Computed values

free-standing TiO₂ in the rutile structure (P42/mnm, (110) slab, thickness = 6 cation layers), Lu-doped on Ti sites in a 2×1 cell, 2 Lu and 1 O vacancy per 38 Å² cell, bare, dopants in the middle layers; PBEsol on r2SCAN+rVV10 geometries (remark: not checked against measurements); solution energy (taking up bixbyite Lu2O3 and giving off rutile TiO2): 1.102 eV per Lu; magnitude of the change on doping in the vacuum-level step: 0.84 eV
(0001) slab in vacuum with 7 cation layers cleaved from bulk wurtzite AlN (space group P6_3mc), 2×2 supercell, 3 × (OH⁻ on the +P face, H⁺ on the −P face), 1 Lu_Al per 33 Å² cell in the outermost −P cation layer; LDA on r2SCAN+rVV10 geometries (remark: not checked against measurements); solution energy (taking up rock-salt LuN and giving off wurtzite AlN): 2.022 eV per Lu